At the PET-MAD-S 1.6 (machine-learned potential) level, ordered Cd$_{0.5}$Zn$_{0.5}$S$_{0.5}$Se$_{0.5}$ (No. 25) (-0.8% [001] uniaxial strain) (remark: without LO-TO splitting) shows a highest optical phonon frequency at Γ of 274 cm^-1.

According to GFN1-xTB (tight binding), Cu2ClBr (Amm2) (remark: doubtful: it relaxed to a cell whose proportions differ from the given one's by over 8%; without LO-TO splitting) has a highest optical phonon frequency at Γ of 205 cm^-1.